Computed values

[r²SCAN+rVV10 on rescaled PBEsol geometries] cubic iridium in Fm-3m, solute element Mo at the (111)-oriented free surface, unreconstructed, with the B step (close-packed, with a triangular microfacet), on the vicinal (332) surface with terraces 12.5 Å wide, one Mo per 8.1 Å of step, with Mo in place of a step-edge Ir atom: Mo magnetic moment = 0.0 μB
[r²SCAN+rVV10] fluorinated bixbyite-type In2O3(111) with 3.4 F atoms/nm² in bridge sites, surface O atom (bonded to H and 3 In; 0.7 Å below the adsorbate-free surface's top heavy atom) beside reacted HCl (split into Cl (on In) and H (on O)), coverage 0.56 per nm² (remark: other products may be lower): bond length d(O-H) = 0.97 Å, O-In bond length (min) = 2.28 Å, largest bond length d(O–In) = 2.30 Å
[PBEsol on HSE06 geometries] c-elemental silicon, complex formed by the Cr interstitial and an In substitutional, charge +1, spin 2, about Cs symmetry, nucleus: Si with 4 Si at 2.32 to 2.36 Å, 4.84 Å from the atom with the most spin, mean of 2 alike (remark: the isotropic part lacks core polarization): A_iso(²⁹Si) = -6.24 MHz, anisotropic HF interaction constant b for ²⁹Si (defined by A∥ = a + 2b) = -0.57 MHz
[HSE06] monoclinic ZrO2 in P21/c, Ti on Zr's site next to a vacancy of O, charge +1, spin 1/2, on the O site with 3 Zr at a mean 2.09 Å, about C1 symmetry, nucleus: Ti with 6 O at 1.95 to 2.33 Å, part of the defect and with the most spin (remark: transition-metal guests' couplings missed their lab check; much of the isotropic part may be the PAW potential's error; the orbital term is left out, and may be large): isotropic hyperfine parameter a for ⁴⁷Ti = 27.1 MHz
[LAK on r²SCAN geometries] a-In–Ga–Zn–O with cation ratio In:Ga:Zn = 2:3:1, O atom (bonded to 1 In, 1 Ga and 1 Zn; 3.34 Å from the defect) at an O vacancy holding one H (charge -1; as H on metal; the missing O was bonded to 1 In and 2 Ga; nearest metals Ga at 1.7 Å, In at 1.8 Å, Ga at 2.1 Å, Ga at 3.0 Å and Ga at 3.5 Å) (remark: such values missed their lab check; a learned potential made the glass; the structure isn't a minimum in HSE06; metals trap two of the electrons, and in HSE06 such forms are almost never as stable as charge +1; includes a lasting rearrangement of the glass): ¹⁷O quadrupole coupling C_Q (eQV_zz/h) = 4.48 MHz
[r²SCAN+rVV10] a single Cu adatom on Au(111) under 3% of biaxial tension: adatom–surface-atom exchange energy = -0.153 eV
[LDA] Nb-substituted perovskite KTaO3 (2 Nb on Ta sites per 8 formula units), one quasi-random cell, stress-free, space group P4mm, pseudocubic axes a ≤ b ≤ c (remark: not checked against measurements; functionals disagree on how polar it is; includes local shifts around the defects): average polar displacement of Ta along a = 0.000 Å, site-averaged Ta polar displacement δ_b = 0.000 Å, mean polar off-centring of tantalum along the c axis = 0.017 Å
[PBE0-D3(BJ)//ωB97X-D3(BJ)] gaseous Mg(OH)(Me-amd), name: (N,N'-dimethylacetamidinato)(hydroxo)magnesium (remark: not checked against measurements): vertical ionization energy = 7.69 eV, IP_ad = 7.46 eV